Calculated properties

Task: estimate the r²SCAN result for CuAg$_8$ (No. 162).
Answer: a-axis lattice constant 4.967 Å, lattice parameter c 7.031 Å, density ρ 10.24 g/cm³, average nearest-neighbour interatomic distance 2.836 Å and smallest interatomic separation 2.832 Å

Task: estimate the PBEsol result for Al$_4$FeMn$_3$ (No. 123).
Answer: a-axis lattice constant 2.825 Å and lattice parameter c 12.24 Å

Q: What does r²SCAN give for Zn$_3$Hg$_3$S$_2$Se$_4$ (No. 156)?
A: The a-axis lattice constant is 4.108 Å and the lattice parameter c is 20.44 Å.

Q: What does r²SCAN give for Hg2Zn2Se3Te (P-4m2)?
A: The a-axis lattice constant is 4.239 Å and the lattice parameter c is 12.14 Å.

Q: What does r²SCAN give for a Ti dopant on a Nb site ($\mathrm{Ti_{Nb}}$) in Pd$_9$VNb$_2$ (No. 123) (1 in every 4 substituted)?
A: The a-axis lattice constant is 3.921 Å, the lattice parameter c is 11.79 Å, the mean distance between the dopant and its 12 nearest neighbours is 2.763 Å and the per-atom volume change ΔV/V$_0$ is -0.619 %.

Task: estimate the r²SCAN result for Mn$_2$CuSe$_4$ (No. 227).
Answer: a-axis lattice constant 10.46 Å

Task: estimate the r²SCAN result for ZnAuFe (No. 129).
Answer: a-axis lattice constant 3.060 Å and lattice parameter c 9.237 Å

Q: What does r²SCAN give for a Ta dopant on an Y site ($\mathrm{Ta_{Y}}$) in A-type Y$_2$O$_3$ (No. 164) (1 in every 18 substituted)?
A: The a-axis lattice constant is 3.643 Å, the lattice parameter c is 5.859 Å, the mean distance between the dopant and its 7 nearest neighbours is 2.401 Å and the per-atom volume change ΔV/V$_0$ is -0.479 %.